Computed values

DFT-PBEsol run on magnesium tin arsenide (MgSnAs2) in R3m, No. 160, under uniaxial strain of +1.5% in the [11-20] direction (remark: doubtful: the k-mesh, or the interpolation on it, may be too coarse) finished: density of states N(E) averaged over approximately E_F ± 0.2 eV = 0.079 states/eV per atom
DFT (r2SCAN) run on Ru-Ni-Ga-Al compound RuNiGaAl in P4mm, No. 99, biaxially strained by -3% in the (001) plane finished: density of states N(E) averaged over approximately E_F ± 0.2 eV = 0.341 states/eV per atom, mean magnitude of the group velocity on the Fermi surface = 5.497 10⁵ m/s
DFT (r2SCAN) run on quaternary Heusler GaCoFeCr in F-43m, No. 216 finished: density of states N(E) averaged over approximately E_F ± 0.2 eV = 0.621 states/eV per atom, mean magnitude of the group velocity on the Fermi surface = 2.784 10⁵ m/s, spin polarization near the Fermi level = -45.50 %, maximum atom-resolved spin moment = 2.726 μ_B
DFT (r2SCAN) run on rock-salt VN in Fm-3m finished: density of states N(E) averaged over approximately E_F ± 0.2 eV = 0.821 states/eV per atom, mean magnitude of the group velocity on the Fermi surface = 4.392 10⁵ m/s
WC run on Cu2NF in P-4m2, No. 115, external pressure of 15 GPa finished: density of states N(E) averaged over approximately E_F ± 0.2 eV = 0.298 states/eV per atom, mean magnitude of the group velocity on the Fermi surface = 3.690 10⁵ m/s
WC run on Heusler Co2MnSi in Fm-3m, No. 225 finished: density of states N(E) averaged over approximately E_F ± 0.2 eV = 0.299 states/eV per atom, mean magnitude of the group velocity on the Fermi surface = 5.180 10⁵ m/s, spin polarization near the Fermi level = 99.96 %, maximum atom-resolved spin moment = 3.216 μ_B [expt.: ordered moment = 3.6 μB (L21, for Mn)]
WC run on CuAl2-type NiTa2 in I4/mcm, No. 140 finished: density of states N(E) averaged over approximately E_F ± 0.2 eV = 0.991 states/eV per atom
PBE+SOC run on TiNbC2 in P4/mmm, +4.5% biaxial strain in the (001) plane, other dimensions held finished: density of states N(E) averaged over approximately E_F ± 0.2 eV = 0.357 states/eV per atom, mean magnitude of the group velocity on the Fermi surface = 6.035 10⁵ m/s
LAK run on rocksalt titanium nitride in Fm-3m, No. 225 finished: density of states N(E) averaged over approximately E_F ± 0.2 eV = 0.418 states/eV per atom, mean magnitude of the group velocity on the Fermi surface = 7.224 10⁵ m/s
DFT-PBEsol run on bismuth ferrite in R3c, No. 161 (remark: not the ground state) finished: density of states N(E) averaged over approximately E_F ± 0.2 eV = 0.604 states/eV per atom, spin polarization near the Fermi level = -64.13 %, maximum atom-resolved spin moment = 2.791 μ_B [expt.: ordered moment = 3.75 μB (R3c, for Fe)]
DFT (LDA) run on PbSiPAs in R3m, No. 160, external pressure of 2 GPa (remark: doubtful) finished: density of states N(E) averaged over approximately E_F ± 0.2 eV = 0.275 states/eV per atom
DFT-PBEsol run on Re3B in Cmcm, at 9 GPa finished: density of states N(E) averaged over approximately E_F ± 0.2 eV = 0.543 states/eV per atom
WC run on Ca-Mn-Sn compound CaMnSn in P4/nmm, No. 129 (remark: not the ground state) finished: density of states N(E) averaged over approximately E_F ± 0.2 eV = 0.789 states/eV per atom, spin polarization near the Fermi level = -18.64 %, maximum atom-resolved spin moment = 3.299 μ_B
DFT-PBE run on ZrCr4N5 in R-3m finished: density of states N(E) averaged over approximately E_F ± 0.2 eV = 0.583 states/eV per atom, spin polarization near the Fermi level = 49.99 %, maximum atom-resolved spin moment = 2.608 μ_B
DFT-PBE run on PbBi in C2/m, +0.8% biaxial strain in the (001) plane finished: density of states N(E) averaged over approximately E_F ± 0.2 eV = 0.543 states/eV per atom, E_strain = 0.220 meV/atom, half-trace of the in-plane stress tensor (compression negative) = 0.203 GPa
DFT-PBE run on ruthenium niobium oxide (RuNbO4) in Cmmm, No. 65, under uniaxial strain of -0.8% in the [100] direction finished: density of states N(E) averaged over approximately E_F ± 0.2 eV = 0.620 states/eV per atom, spin polarization near the Fermi level = -47.26 %, maximum atom-resolved spin moment = 0.600 μ_B, E_strain = 0.951 meV/atom, uniaxial tensile stress (negative in compression) = -2.415 GPa
RPBE run on tantalum sulfide (Ta2S5) in I4/mmm, No. 139 finished: density of states N(E) averaged over approximately E_F ± 0.2 eV = 0.437 states/eV per atom
DFT-PBEsol run on Sn2GeSi in Pmm2, No. 25, biaxially strained by +1.5% in the (100) plane, cell otherwise fixed finished: density of states N(E) averaged over approximately E_F ± 0.2 eV = 0.083 states/eV per atom, E_strain = 4.903 meV/atom, half-trace of the in-plane stress tensor (compression negative) = 1.893 GPa
DFT-PBE run on Ni2GeSi in Pmc21, No. 26 finished: density of states N(E) averaged over approximately E_F ± 0.2 eV = 0.308 states/eV per atom
DFT (r2SCAN) run on Co-Cu-Al compound CoCuAl2 in Cmme, No. 67 finished: density of states N(E) averaged over approximately E_F ± 0.2 eV = 0.104 states/eV per atom
DFT-PBE run on lithium yttrium zinc phosphide (LiYZnP2) in Pmmm, No. 47 finished: density of states N(E) averaged over approximately E_F ± 0.2 eV = 0.220 states/eV per atom
DFT-PBEsol run on PdCuSnBi in Pmm2, on the lattice of AuCuSnBi finished: density of states N(E) averaged over approximately E_F ± 0.2 eV = 0.516 states/eV per atom
DFT-PBE run on Sr2Fe2O5 in P4/mmm, spins ferromagnetic finished: density of states N(E) averaged over approximately E_F ± 0.2 eV = 0.321 states/eV per atom, spin polarization near the Fermi level = -74.90 %, maximum atom-resolved spin moment = 3.287 μ_B [expt.: Sr2Fe2O5 (Pnma): ordered moment = 4.5 μB (for Fe, 77 K)]
LAK run on mitrofanovite Pt3Te4, biaxially strained by +1.6% in the (0001) plane, cell otherwise fixed finished: density of states N(E) averaged over approximately E_F ± 0.2 eV = 0.312 states/eV per atom
WC run on potassium scandium ruthenium oxide (KScRu2O6) in I-42m, No. 121 finished: density of states N(E) averaged over approximately E_F ± 0.2 eV = 0.681 states/eV per atom
SCAN run on Cu-Mn-Sn compound Cu2MnSn in Cmcm, No. 63 finished: density of states N(E) averaged over approximately E_F ± 0.2 eV = 0.402 states/eV per atom, spin polarization near the Fermi level = -35.45 %, maximum atom-resolved spin moment = 3.921 μ_B [expt.: Cu2MnSn (Heusler, Fm-3m): ordered moment = 4.1 μB (for Mn)]
LDA (VWN) run on niobium tantalum carbide (NbTaC2) in R-3m, No. 166, cell parameters taken from HfTaC2 finished: density of states N(E) averaged over approximately E_F ± 0.2 eV = 0.356 states/eV per atom, mean magnitude of the group velocity on the Fermi surface = 7.148 10⁵ m/s
DFT-PBE run on PtPdSi2 in Pmn21, +1.2% uniaxial strain along [100] finished: density of states N(E) averaged over approximately E_F ± 0.2 eV = 0.241 states/eV per atom, E_strain = 0.868 meV/atom, uniaxial tensile stress (negative in compression) = 1.359 GPa
rev-vdW-DF2 run on WPI in P-6m2, No. 187, cell parameters taken from WAsI finished: density of states N(E) averaged over approximately E_F ± 0.2 eV = 0.828 states/eV per atom
DFT-PBE run on PtPdAu6 in P4/mmm, +2.4% biaxial strain in the (001) plane finished: density of states N(E) averaged over approximately E_F ± 0.2 eV = 0.395 states/eV per atom, half-trace of the in-plane stress tensor (compression negative) = 0.973 GPa
DFT-PBEsol run on MnCoAs in P4/nmm, +2% biaxial strain in the (001) plane, other dimensions held (remark: doubtful) finished: density of states N(E) averaged over approximately E_F ± 0.2 eV = 0.358 states/eV per atom, spin polarization near the Fermi level = -16.79 %, E_strain = 10.10 meV/atom
PBE+SOC run on La-Cu compound LaCu2 in P6/mmm, No. 191, external pressure of 3 GPa finished: density of states N(E) averaged over approximately E_F ± 0.2 eV = 0.636 states/eV per atom, mean magnitude of the group velocity on the Fermi surface = 5.149 10⁵ m/s